rutile MgF2 in P42/mnm, Sb substituting for Mg, under +1.5% of biaxial strain in the (001) plane, 1 in 8 | AM05 | substitutional energy 7.3 eV
Sc6CdIn in P-6m2, Zr substituting for Sc (site 2 of 2), 1 in 18 | GGA-PBEsol | substitutional energy 0.2 eV
TaNbC in No. 156, W substituting for Nb, 1 of 9 replaced | GGA-PBEsol | substitutional energy 0.6 eV
CoPtNiAl3 in C2/m, Au substituting for Pt, 1 in 4 | GGA-PBE | substitutional energy 1.5 eV
RbMo3Te3 in No. 176, Cs substituting for Rb, 1 of 4 replaced | LDA | substitutional energy -0.1 eV
In2Ga4PSb5 in No. 6, Te substituting for Sb (site 2 of 5), 1 of 10 replaced | PET-MAD-S 1.6 (machine-learned potential) | substitutional energy -0.2 eV
Sc3In2N5 in No. 12, Zr substituting for In, 1 of 6 replaced | LDA (remark: doubtful: it includes the strain energy of another functional's geometry) | substitutional energy -4.3 eV
NiAl in No. 166, Co substituting for Ni, 1 of 16 replaced | GGA-PBE | substitutional energy 0.4 eV
Mg2CdO3 in No. 164, P substituting for O (next to 3 Cd and 3 Mg), 1 of 12 replaced | GGA-PBEsol | substitutional energy 6.3 eV
AsSbSTe2 in R3m, Se substituting for S, 1 in 7 | PET-OMAD-S (machine-learned potential) | substitutional energy -0.1 eV
Ge2Sb2Te5 in No. 8, Pb substituting for Sb (site 1 of 2), 1 of 8 replaced | PET-MAD-S 1.6 (machine-learned potential) | substitutional energy -0.6 eV
Ba2IrO4 in I4/mmm, P substituting for O (next to 1 Ir), 1 in 20 | GGA-PBE (remark: doubtful: it includes the strain energy of another functional's geometry) | substitutional energy 4.5 eV
FeSi-type PtAl, Cd substituting for Al, 1 of 16 replaced | GGA-PBE | substitutional energy 2.3 eV
YGa2N3 in No. 156, Zn substituting for Ga (site 2 of 2), 1 of 8 replaced | WC (remark: doubtful: it includes the strain energy of another functional's geometry) | substitutional energy 2.2 eV
SnGeO2 in No. 129, N substituting for O (next to 4 Ge), 1 of 16 replaced | r²SCAN (remark: doubtful: it includes the strain energy of another functional's geometry) | substitutional energy 3.2 eV
InGaSSe in No. 160, I substituting for Se, 1 of 7 replaced | MACE-MPA-0+D3(BJ) (machine-learned potential) | substitutional energy -0.1 eV